Relaxed structures from a DFT study of a free-standing 1.19 nm diameter [10-10] nanowire of Co (P63/mmc); 46 atoms per repeat

They can include metastable forms, forms that only their symmetry keeps from distorting, and reference structures, such as a clean host or a free molecule. Many lattices were held, and may come from another functional.

A wire (46 Co atoms, net moment 77.4 μB), relaxed in PBEsol:
46
Lattice="4.2504 0 0 0 22.7 0 0 -11.35 19.6588" pbc="T F F"
Co 2.839 3.871 5.932
Co 0.711 5.048 5.916
Co 2.836 6.302 5.916
Co 0.714 7.479 5.932
Co 2.843 1.522 5.977
Co 0.722 2.617 5.954
Co 2.847 8.733 5.954
Co 0.718 9.828 5.977
Co 1.379 1.369 7.839
Co 3.551 5.086 7.844
Co 1.426 6.264 7.844
Co 3.504 9.981 7.84
Co 3.538 0.301 7.903
Co 3.536 2.654 7.864
Co 1.417 3.842 7.853
Co 3.543 7.508 7.853
Co 1.41 8.696 7.864
Co 1.413 11.049 7.903
Co 0.706 0.243 9.829
Co 2.828 1.35 9.829
Co 0.726 2.608 9.829
Co 2.838 3.848 9.829
Co 0.709 5.062 9.829
Co 2.834 6.288 9.829
Co 0.713 7.502 9.829
Co 2.851 8.742 9.829
Co 0.703 10 9.829
Co 2.831 11.107 9.829
Co 3.538 0.301 11.755
Co 1.379 1.369 11.819
Co 3.536 2.654 11.795
Co 1.417 3.842 11.806
Co 3.551 5.086 11.815
Co 1.426 6.264 11.814
Co 3.543 7.508 11.806
Co 1.41 8.696 11.795
Co 3.504 9.981 11.819
Co 1.413 11.049 11.756
Co 2.843 1.522 13.682
Co 0.722 2.617 13.705
Co 2.839 3.871 13.727
Co 0.711 5.048 13.743
Co 2.836 6.302 13.743
Co 0.714 7.479 13.727
Co 2.847 8.733 13.705
Co 0.718 9.828 13.682
